Calculated properties

At the r2SCAN+rVV10 level, one Bi atom on a substrate-free 1H-WS<sub>2</sub> single layer with an isolated S vacancy in the upper atomic plane of S (adsorption from the upper side, 80 sheet atoms per supercell) shows a highest occupied molecular orbital (HOMO) energy with respect to the vacuum on the atom's side of the sheet of -5.57 eV and an E<sub>LUMO</sub> − E<sub>vac</sub> (atom side) of -5.25 eV. At the HSE06+rVV10 on r2SCAN+rVV10 geometries level, one Bi atom on a substrate-free 1H-MoS<sub>2</sub> single layer with an isolated S vacancy in the upper atomic plane of S (adsorption from the upper side, 80 sheet atoms per supercell) shows a highest occupied molecular orbital (HOMO) energy with respect to the vacuum on the atom's side of the sheet of -6.00 eV and an E<sub>LUMO</sub> − E<sub>vac</sub> (atom side) of -5.31 eV. At the r2SCAN+rVV10 level, single Cs atom on freestanding monolayer 1H-MoS<sub>2</sub> with one Mo and three adjacent S atoms removed from the upper face (adsorption from the upper side, 77 sheet atoms per supercell) shows a highest occupied molecular orbital (HOMO) energy with respect to the vacuum on the atom's side of the sheet of -4.57 eV and an E<sub>LUMO</sub> − E<sub>vac</sub> (atom side) of -4.14 eV. At the HSE06+rVV10 on r2SCAN+rVV10 geometries level, one Cr atom on free-standing pristine monolayer 1T-HfSe2 (where it lands, in a periodic sheet of 48 atoms) shows a highest occupied molecular orbital (HOMO) energy with respect to the vacuum on the atom's side of the sheet of -4.85 eV and an E<sub>LUMO</sub> − E<sub>vac</sub> (atom side) of -4.60 eV.